First-principles data

Q: What does ωB97M-V//r2SCAN+rVV10 give for bis(ethylcyclopentadienyl)ruthenium adsorbed on a full inhibitor layer of ethanol (bound by EtOH + OH* → C2H5O* + H2O; 4.5 per nm²), less one molecule per cell, on hydroxylated monoclinic ZrO2(-111), with 4.5 bridging OH per nm² (1.33 nm² cell) (remark: not checked against measurements)?
A: The molecular adsorption energy (negative if bound) is -1.06 eV.

Task: estimate the r2SCAN meta-GGA result for H solute at the Σ7(0001) twist GB in hcp Ru (interstitial, 2.26 solute atoms per nm²).
Answer: shortest H-Ru distance 2.00 Å, Bader charge of the H solute -0.24 e and expansion normal to the boundary, relative to the clean one 0.03 Å

Task: estimate the harmonic transition-state theory on optB88-vdW//rev-vdW-DF2 result for the reaction BOC(CF3)(CHC(CF3)(O))* → hfac* + B* on Ir(211) (hfac: hexafluoroacetylacetonate) (remark: the same calculation in rev-vdW-DF2 missed its lab check on barriers).
Answer: log10 of the forward rate constant in s⁻¹ (200 °C) 1.0, log10 of the forward rate constant in s⁻¹ (300 °C) 3.1, log10 of the forward rate constant in s⁻¹ (400 °C) 4.5 and log10 of the backward rate constant in s⁻¹ (300 °C, per site at unit coverages) 6.6

Task: estimate the LAK on r2SCAN+rVV10 geometries result for Cl-doped 2H-WS₂ (P63/mmc, 6.25% of S sites substituted, 2.3×10²¹ cm⁻³) (bulk layered crystal, periodic array of neutral dopants, at the undoped r2SCAN+rVV10 lattice, no spin-orbit coupling) (remark: not checked against measurements; dopant states pin the Fermi level, so the carrier count is an estimate).
Answer: shift on doping of the lowest level into which the conduction band edge splits (majority spin) -0.591 eV, spectral weight of the lowest level into which the conduction band edge splits (majority spin) 18 %, shift on doping of the second-lowest level into which the conduction band edge splits (majority spin) -0.238 eV, spectral weight of the second-lowest level into which the conduction band edge splits (majority spin) 32 %, shift on doping of the third-lowest level into which the conduction band edge splits (majority spin) -0.149 eV and spectral weight of the third-lowest level into which the conduction band edge splits (majority spin) 26 %

Q: What does HSE06 hybrid DFT give for Au_Si–Al_Si in Si (charge +1, spin 1/2, about Cs symmetry, nucleus: Si with 4 Si at 2.35 to 2.36 Å, 3.77 Å from the atom with the most spin) (remark: the isotropic part lacks core polarization)?
A: The principal ²⁹Si hyperfine value (smallest in size) is -5.95 MHz, the principal ²⁹Si hyperfine value (middle in size) is -6.14 MHz and the principal ²⁹Si hyperfine value (largest in size) is -15.8 MHz.

Q: What does r2SCAN+rVV10 give for the band of the N-H stretch of hydrogen-bonded NH2 bonded to Si (one mode per cell) at the reacting site after the step N-H* + Hf(NMe2)4 → N-Hf(NMe2)3* + HNMe2 on β-Si₃N₄(0001) surface terminated with 6.0 NH₂ and 6.0 NH per nm² (1.5 nm² cell) (remark: such values missed their lab check in r2SCAN+rVV10; the product may have lower forms)?
A: The harmonic wavenumber is 3386 cm-1 and the harmonic wavenumber with D in place of H is 2456 cm-1.

Q: What does CCSD(T)//PBE0-D3(BJ) give for the gas-phase reaction SeClBr → SeCl + Br?
A: The bond dissociation enthalpy at 298 K is 194.0 kJ/mol.

Task: estimate the HSE06 ΔSCF on r2SCAN+rVV10 geometries result for an O atom (bonded to H and C) of intact adsorbed acetic acid on clean MgO(100) (coverage 0.71 per nm²) (remark: at best metastable, as a reacted form is lower; less sure, as electrons probably drifted into a level that the hole pulls down).
Answer: core-level O 1s binding energy (from the vacuum level of the adsorbate-free surface, calibrated to one measured line) 540.10 eV and core-level O 1s binding-energy shift (relative to the substrate's own line) 6.41 eV

Task: estimate the RPBE result for Pt segregant at the N-terminated Cu(111)/TiN(111) coincidence interface (one solute atom per 0.66 nm², matched at 4:3 surface cells, rotated by 30°, TiN strained by -2.4% and -2.4%) (remark: the same calculation in r2SCAN missed its lab check; an idealized interface, with no sites tried inside the TiN).
Answer: Rice-Wang change in the work of separation per solute atom (negative if embrittling) (solute on the TiN fracture surface) 2.70 eV

Q: What does DFT (PBEsol) give for SrTiO₃ in its perovskite form ((001) film at +1% biaxial strain, space group Ima2, pseudocubic axes a ≤ b, single domain at 0 K and fixed strain) (remark: the same calculation in r2SCAN+rVV10 missed its lab check; a very soft mode makes the permittivity uncertain normal to the film; the cell is polar, so this may be a frozen ferroelectric's response; omits the quantum motion that keeps real SrTiO3 non-polar)?
A: The mean static permittivity is 169, the static permittivity normal to the film is 248, the static permittivity along a is 128, the static permittivity along b is 130 and the static permittivity along c is 248.

Q: What does HSE06 hybrid DFT give for v_O–N_O in rutile SnO₂ (charge +2, spin 1/2, about C2v symmetry, nucleus: O with 3 Sn at 2.06 to 2.08 Å, 2.99 Å from the atom with the most spin, mean of 4 alike)?
A: The principal ¹⁷O hyperfine value (smallest in size) is 1.11 MHz, the principal ¹⁷O hyperfine value (middle in size) is 1.38 MHz, the principal ¹⁷O hyperfine value (largest in size) is -2.76 MHz and the core-polarization part of the isotropic ¹⁷O hyperfine coupling is 0.72 MHz.

Task: estimate the a collision-limit estimate on CCSD(T)//PBE0-D3(BJ) with Lindemann falloff result for the gas-phase reaction Ru(dmpd)2 → Ru(dmpd) + dmpd (dmpd: 2,4-dimethylpentadienyl) (remark: not checked against measurements).
Answer: log10 of an upper bound on the rate constant in s⁻¹ (300 °C, in 100 Pa of N2) -21.5